{"compound": "SnSiAs2S2", "space_group": "P1", "method": "DFT (LDA)", "remark": "doubtful: it includes the strain energy of another functional's geometry", "enthalpy of mixing ΔH_mix from the P1̄ end members SiAsS and SnAsS [meV per atom]": 3.878}